{"formula": "Cl interstitial in an amorphous In-Zn mixed oxide (In:Zn = 2:1 by moles of metal)", "case": "Fermi level at the conduction band edge, relative to ½Cl₂", "xc": "HISS", "remark": "a learned potential made the glass; not checked against measurements", "site-to-site variation (standard deviation) of ΔH_f for the defect with charge -1 [eV]": 0.28}
{"formula": "oxygen vacancy (V_O) in amorphous indium tin zinc oxide with In:Sn:Zn = 4:1:1", "case": "Fermi level at the conduction band edge, relative to ½O₂", "xc": "hybrid DFT (HSE06)", "remark": "a learned potential made the glass; not checked against measurements; some of its traps are shallow in r2SCAN, and may ionise in a larger cell; at some sites another trap is over 1 eV lower", "site-to-site variation (standard deviation) of ΔH_f for the defect with charge 0 [eV]": 0.56}